compound  space group  theory  result
cubic PuRbFr2Cl6  Fm-3m  r2SCAN+U  sizes of spin moments (with spin-orbit coupling, Pu) 4.53 μB; net spin moment (with spin-orbit coupling) 4.85 μB per formula unit
Tl3PaPu2Se6  C2/m  r2SCAN+rVV10  sizes of spin moments (with spin-orbit coupling, Pa) 0.97 μB; sizes of spin moments (with spin-orbit coupling, Pu) 4.87 μB; net spin moment (with spin-orbit coupling) 11.58 μB per formula unit
triclinic GeVTe3  P-1  r2SCAN+rVV10  sizes of spin moments (with spin-orbit coupling, V) 2.03 μB
orthorhombic URaS3  Pnma  r2SCAN+rVV10  sizes of spin moments (with spin-orbit coupling, U) 1.74 μB; net spin moment (with spin-orbit coupling) 1.88 μB per formula unit
tetragonal CoHfAs2  P4/nmm  DFT-r2SCAN  sizes of spin moments (with spin-orbit coupling, Co) 1.00 μB; net spin moment (with spin-orbit coupling) 0.99 μB per formula unit
monoclinic USc2Tl3Te6  C2/m  r2SCAN+rVV10  sizes of spin moments (with spin-orbit coupling, U) 2.55 μB
monoclinic VTeS  C2/m  r2SCAN+rVV10  sizes of spin moments (with spin-orbit coupling, V) 1.35 μB
orthorhombic Mn2WB4  Immm  DFT-r2SCAN  sizes of spin moments (with spin-orbit coupling, Mn) 2.17 μB; net spin moment (with spin-orbit coupling) 4.21 μB per formula unit
trigonal NpCaNaCl6  P-31c  r2SCAN+U  sizes of spin moments (with spin-orbit coupling, Np) 3.57 μB; net spin moment (with spin-orbit coupling) 3.88 μB per formula unit
rhombohedral Mn2HgCs3Br9  R3m  r2SCAN+U+rVV10  sizes of spin moments (with spin-orbit coupling, Mn) 4.53 μB
tetragonal IrRhCr  I4mm  DFT-r2SCAN  sizes of spin moments (with spin-orbit coupling, Cr) 2.53 μB
Rb2Hg(HF2)F4  C2/m  DFT-r2SCAN  sizes of spin moments (with spin-orbit coupling, Hg) 0.33 μB
AgCu2PuCl8  P-1  r2SCAN+rVV10  sizes of spin moments (with spin-orbit coupling, Cu) 0.34 μB; sizes of spin moments (with spin-orbit coupling, Pu) 3.74 μB; net spin moment (with spin-orbit coupling) 2.85 μB per formula unit
Ca3NiPd2Pt6  R-3m  DFT-r2SCAN  sizes of spin moments (with spin-orbit coupling, Ni) 0.56 μB
monoclinic PuLiRbO3  P21/m  DFT-r2SCAN  sizes of spin moments (with spin-orbit coupling, Pu) 3.33 μB; net spin moment (with spin-orbit coupling) 3.85 μB per formula unit
orthorhombic AmCoCsS3  Cmcm  r2SCAN+rVV10  sizes of spin moments (with spin-orbit coupling, Co) 2.26 μB; sizes of spin moments (with spin-orbit coupling, Am) 5.51 μB; sizes of spin moments (with spin-orbit coupling, S) 0.15 μB
orthorhombic PtPdNi2  Cmmm  DFT-r2SCAN  sizes of spin moments (with spin-orbit coupling, Ni) 0.96 μB; sizes of spin moments (with spin-orbit coupling, Pd) 0.35 μB; sizes of spin moments (with spin-orbit coupling, Pt) 0.35 μB; net spin moment (with spin-orbit coupling) 2.44 μB per formula unit
Sc4CBi2  I4/mmm  DFT-r2SCAN  sizes of spin moments (with spin-orbit coupling, Sc) 0.13 μB; net spin moment (with spin-orbit coupling) 1.03 μB per formula unit
cubic AlIrRhMn  F-43m  DFT-r2SCAN  sizes of spin moments (with spin-orbit coupling, Mn) 3.80 μB; sizes of spin moments (with spin-orbit coupling, Rh) 0.21 μB
rhombohedral NpLi3S3  R-3  DFT-r2SCAN  sizes of spin moments (with spin-orbit coupling, Np) 3.52 μB
monoclinic TiNiTl2O6  C2/m  r2SCAN+U  sizes of spin moments (with spin-orbit coupling, Ni) 1.69 μB
AcAmB12  P4/mmm  DFT-r2SCAN  sizes of spin moments (with spin-orbit coupling, Am) 6.18 μB
rhombohedral NpSrAs2  R-3m  r2SCAN+rVV10  sizes of spin moments (with spin-orbit coupling, Np) 3.11 μB; sizes of spin moments (with spin-orbit coupling, As) 0.15 μB
orthorhombic SnVSb  Fddd  DFT-r2SCAN  sizes of spin moments (with spin-orbit coupling, V) 1.01 μB